Simulation summary

Within VASP (PBE+U), Sr incorporated into GaN is found to have an energy level above the valence-band maximum (VBM) of 0.9905 eV, an activation energy for hole capture of 0.154 eV, a log10(h⁺ capture coeff.) of -7.11 cm³/s and a C$_n$,rad of 0.101 10⁻¹³ cm³/s.

Within VASP (PBE+U), Ga$_{17}$In$_{19}$N$_{36}$ (10 nm thick) with Sr-O defects is found to have an energy level above the valence-band maximum (VBM) of 0.3429 eV and an activation energy for electron capture of 0.363 eV.

Ba–O in 8 nm of Al1Ga18In17N36 was studied in VASP (PBE+U), where its energy level above the valence-band maximum (VBM) equals 0.5976 eV and its activation energy for electron capture equals 0.347 eV.

Within VASP (PBE+U), Sr in 10 nm of Ga25In11N36 is found to have an energy level above the valence-band maximum (VBM) of 0.7549 eV, a log10 of the SRH recombination lifetime of -3.88 s and a log₁₀ IQE at 10 A/cm² of 1.92 %.

strontium in a 400 nm film of Ga$_{14}$In$_{22}$N$_{36}$ with a doping density of 3×10^17 cm^-3 was studied in VASP (PBE+U), where its energy level above the valence-band maximum (VBM) equals 0.6852 eV, its log10 of the SRH recombination lifetime equals -9.64 s, its open-circuit voltage V$_{oc}$ equals 0.858 V and its log10 of the dark current per unit area equals -9.81 A/cm².

Within VASP (PBE+U), Sr in Al4Ga26In6N36 is found to have an energy level above the valence-band maximum (VBM) of 0.8586 eV, an activation energy for hole capture of 0.0852 eV, a log10(h⁺ capture coeff.) of -7.38 cm³/s and a C$_n$,rad of 0.0500 10⁻¹³ cm³/s.

a 20 nm layer of Ga$_{26}$In$_{10}$N$_{36}$:Ca was studied in VASP (PBE+U), where its energy level above the valence-band maximum (VBM) equals 0.5207 eV and its log10 of the SRH recombination lifetime equals -3.90 s.

Within VASP (HSE06 on PBE+U geometries), a 6 nm layer of Ga$_{18}$In$_{18}$N$_{36}$:Sr is found to have an energy level above the valence-band maximum (VBM) of 0.8182 eV, an activation energy for electron capture of 0.0597 eV, a log10 of the SRH recombination lifetime of -9.32 s and a log₁₀ IQE at 10 A/cm² of -2.20 %.